First-principles data

Si(110) surface with all other sites capped by H, band of the Si-H stretch of SiH bonded to three Si (one mode per cell) at the reacting site before the step SiH3CH3(g) → SiH2CH3* + H* (at two bonded surface atoms (bare Si and bare Si)), 1.3 nm² surface cell by r2SCAN+rVV10 => harmonic wavenumber 2158 cm-1, anharmonic wavenumber (Morse estimate) 2078 cm-1, harmonic wavenumber with D in place of H 1552 cm-1
SiO2 (amorphous, surface OH: 4.1 nm⁻²), band of the O-H stretch of weakly hydrogen-bonded OH bonded to Si (2 modes per cell) at the reacting site before the step O-H* + O-HfCl3* → (O)2HfCl2* + HCl (earlier: HfCl4 binds at O-H and loses Cl as HCl), 1.5 nm² surface cell by PBEsol (remark: such values missed their lab check in r2SCAN+rVV10; one small patch, and a learned potential made the glass) => harmonic wavenumber (intensity-weighted mean) 3536 cm-1
gaseous CoI3⁺, quartet, rearranged, cation of: cobalt triiodide by ωB97X-D3(BJ) => harmonic wavenumber (mode 1 of 6 in ascending order) 22 cm-1, harmonic wavenumber (mode 2 of 6 in ascending order) 28 cm-1, harmonic wavenumber (mode 3 of 6 in ascending order) 110 cm-1, harmonic wavenumber (mode 4 of 6 in ascending order) 112 cm-1, harmonic wavenumber (mode 5 of 6 in ascending order) 242 cm-1, harmonic wavenumber (mode 6 of 6 in ascending order) 348 cm-1
gaseous AlClI, name: chloroiodoaluminium by ωB97X-D3(BJ) => harmonic wavenumber (mode 1 of 3 in ascending order) 110 cm-1, harmonic wavenumber (mode 2 of 3 in ascending order) 348 cm-1, harmonic wavenumber (mode 3 of 3 in ascending order) 541 cm-1
a-Si3N4 surface (4.3 NH2 nm⁻², 4.3 NH nm⁻²), band of the scissor of NH2 bonded to Si (5 modes per cell), 1.2 nm² surface cell by PBEsol (remark: such values missed their lab check in r2SCAN+rVV10; one small patch, and a learned potential made the glass) => harmonic wavenumber (intensity-weighted mean) 1484 cm-1
baddeleyite-type HfO2, pair made of interstitial H and an Y-for-Hf substitution (H_i–Y_Hf), charge 0, C1 symmetry, local vibrational mode: the highest of 2, mainly a stretch of O-H by PBEsol at r2SCAN's lattice => harmonic wavenumber 3275 cm-1
beta-Ga2O3 (C2/m), C on O's site next to interstitial H, charge -1, at a 3-fold site of O, Cs symmetry, local vibrational mode: the highest of 4, mainly a stretch of C-H by HSE06 at r2SCAN's lattice => harmonic wavenumber 3196 cm-1
4H-SiC, pair made of a native C interstitial and a C-on-Si antisite (C_i–C_Si), 4H polytype, charge +2, Cs symmetry, local vibrational mode: the 2nd highest of 5 by PBEsol at r2SCAN's lattice => harmonic wavenumber 1192 cm-1
HfSiO4 (I41/amd), Si on Hf's site, charge 0, Cs symmetry, local vibrational mode: the 3rd highest of 4, mostly of atoms other than the defect's Si, in a phonon gap by r2SCAN (remark: its lab check passed, but had no case like this; the structure may be metastable in r2SCAN) => harmonic wavenumber 784 cm-1, harmonic wavenumber (¹⁸O in place of ¹⁶O at an O 1.79 Å from the defect's Si) 769 cm-1
bare Cu(111), band of the twist of CH2 bonded to C and S (mixed with the rock of CH3 bonded to C; the lower in wavenumber of 2 such; one mode per cell) at the reacting site after the step EtSH → SEt* + H* (EtSH dissociates at a bond to H), 0.9 nm² cell by PBEsol (remark: such values missed their lab check in r2SCAN+rVV10; the product may have lower forms) => harmonic wavenumber 960 cm-1
O1 Zn1, pair made of an O vacancy and a N-for-O substitution (VO–NO), charge -1, Cs symmetry, local vibrational mode: the highest of 3 by HSE06 at r2SCAN's lattice (remark: its lab check passed, but had no case like this) => harmonic wavenumber 653 cm-1
gaseous S2Cl2⁺, doublet, cation of: disulfur dichloride by ωB97X-D3(BJ) => harmonic wavenumber (mode 1 of 6 in ascending order) 72 cm-1, harmonic wavenumber (mode 2 of 6 in ascending order) 126 cm-1, harmonic wavenumber (mode 3 of 6 in ascending order) 230 cm-1, harmonic wavenumber (mode 4 of 6 in ascending order) 600 cm-1, harmonic wavenumber (mode 5 of 6 in ascending order) 601 cm-1, harmonic wavenumber (mode 6 of 6 in ascending order) 632 cm-1
gaseous CClI2, name: chlorodiiodomethyl radical by ωB97X-D3(BJ) => harmonic wavenumber (mode 1 of 6 in ascending order) 122 cm-1, harmonic wavenumber (mode 2 of 6 in ascending order) 153 cm-1, harmonic wavenumber (mode 3 of 6 in ascending order) 186 cm-1, harmonic wavenumber (mode 4 of 6 in ascending order) 311 cm-1, harmonic wavenumber (mode 5 of 6 in ascending order) 794 cm-1, harmonic wavenumber (mode 6 of 6 in ascending order) 906 cm-1
clean Si0.25Ge0.75(001)-2×1, band of the Si-Si stretch of SiH2 bonded to two Si (mixed with the Si-Si stretch of SiH3 bonded to Si; motion of the slab's own bonds; one mode per cell) at the reacting site after the step Si2H6(g) → Si2H5* + H* (at the two atoms of one dimer (bare Si and bare Si)), 2.5 nm² cell by PBEsol (remark: the product may have lower forms) => harmonic wavenumber 458 cm-1
α-Al2O3, pair made of a Zr-for-Al substitution and a C-for-Al substitution (ZrAl–CAl), charge +2, C3 symmetry, local vibrational mode: the 2nd highest of 2, mostly of atoms other than the defect's C by PBEsol at r2SCAN's lattice (remark: its lab check passed, but had no case like this) => harmonic wavenumber 1034 cm-1
Mg1 O1, pair made of interstitial H and interstitial H (H_i–H_i), charge 0, C3v symmetry, local vibrational mode: the highest of 4, mainly a stretch of H-H by r2SCAN (remark: the structure may be metastable in r2SCAN; the structure changed as it relaxed; rough, as the stretch pulls hard on its neighbours) => harmonic wavenumber 3474 cm-1, harmonic wavenumber (78-site cell, one k-point) 3496 cm-1, harmonic wavenumber (D in place of H at both of the defect's H) 2460 cm-1
2H-WS2, pair made of interstitial H and a S vacancy (H_i–V_S), 2H polytype, at the measured lattice, charge +1, C3v symmetry, local vibrational mode: the 2nd highest of 2, 2-fold degenerate by HSE06 => harmonic wavenumber 840 cm-1
H-passivated Ge(100)-2×1 surface made up of H–Ge–Ge–H dimers, band of the bend of GeH bonded to three Ge (8 modes per cell) at the reacting site before the step Ge-H* + Hf(NMe2)4 → Ge-Hf(NMe2)3* + HNMe2, 1.3 nm² surface cell by r2SCAN+rVV10 => harmonic wavenumber (intensity-weighted mean) 551 cm-1, harmonic wavenumber with D in place of H 394 cm-1
gaseous HfOCl⁺, singlet, cation of: chlorooxohafnium by ωB97X-D3(BJ) => harmonic wavenumber (mode 1 of 3 in ascending order) 196 cm-1, harmonic wavenumber (mode 2 of 3 in ascending order) 441 cm-1, harmonic wavenumber (mode 3 of 3 in ascending order) 1039 cm-1
Cd1 Te1, pair made of interstitial H and an As-for-Te substitution (H_i–As_Te), charge 0, C3v symmetry, local vibrational mode: the highest of 3, mainly a stretch of As-H by RPBE at r2SCAN's lattice => harmonic wavenumber (64-site cell, one k-point) 2022 cm-1
(3 NH2 + NH3)/GaN(0001) with one adsorbate atop every surface Ga, band of the N-H stretch of hydrogen-bonded NH3 bonded to Ga (mixed with the N-H stretch of hydrogen-bonded NH2 bonded to Ga; the highest in wavenumber of 3 such; 3 modes per cell), 1.0 nm² surface cell by PBEsol (remark: the slab has an unscreened polarization field) => harmonic wavenumber (intensity-weighted mean) 3214 cm-1
gaseous Fe(CO)⁺, quartet, cation of: carbonyliron by ωB97X-D3(BJ) => harmonic wavenumber (mode 1 of 4 in ascending order) 303 cm-1, harmonic wavenumber (mode 2 of 4 in ascending order) 304 cm-1, harmonic wavenumber (mode 3 of 4 in ascending order) 355 cm-1, harmonic wavenumber (mode 4 of 4 in ascending order) 2285 cm-1
zincblende SiGe, pair made of a Si vacancy and a B-for-Si substitution (VSi–BSi), an ordered alloy, charge -1, Cs symmetry, local vibrational mode: the 3rd highest of 3, mainly a stretch of Ge-B by PBEsol at r2SCAN's lattice (remark: another spin is lower in r2SCAN) => harmonic wavenumber (64-site cell, one k-point) 495 cm-1
monoclinic ZrO2 (P21/c), vacancy of O next to interstitial H, charge +1, at a 3-fold site of O, C1 symmetry, local vibrational mode: the highest of 2 by HSE06 at r2SCAN's lattice (remark: the H fills the vacancy) => harmonic wavenumber 1318 cm-1